{"formula": "non-crystalline SiO2 carrying 4.1 Si-CH3 moieties per nm²", "case": "etch step (*O)2Si(CH3)2 + HF(g) + HF(g) → (*O)SiF(CH3)2 + *OH + HF(g) (HF breaking the Si-O back bond, with a second HF as the proton's relay), reacting Si: initial d(Si-O) = 1.64, 1.65 Å, d(Si-C) = 1.84, 1.85 Å, 1.65 Å bond broken, 1.45 nm² supercell", "xc": "RPBE//r²SCAN+rVV10", "remark": "r2SCAN+rVV10 missed its lab check on barriers; may include the release of crowding strain; one patch of a glass that a learned potential made; one site of one small amorphous model", "activation energy Ea with respect to the adsorbed reactant state [eV]": 1.24, "transition-state energy relative to the separated reactants [eV]": 0.83, "reverse barrier from the adsorbed products [eV]": 1.16, "overall activation barrier including desorption (largest uphill energy difference from any state to a later one) [eV]": 1.29}
{"formula": "silicon (100)-(2×1) surface passivated with one NH2 and one H per dimer, NH2 groups in a line on one side of the dimer row", "case": "reaction N-H* + SiH2Cl2 → N-SiH2Cl* + HCl (first ligand exchange), 1.18 nm² slab cell", "xc": "HSE06-D3(BJ)//r²SCAN+rVV10", "remark": "r2SCAN+rVV10 missed its lab check on barriers; a barrierless path may exist; a lower path may exist; the saddle covers only part of the step", "Ea (relative to an intermediate) [eV]": 0.24, "transition-state energy relative to the separated reactants [eV]": -0.30, "overall barrier height, largest energy difference between any state and a later, higher one, counting desorption [eV]": 0.55}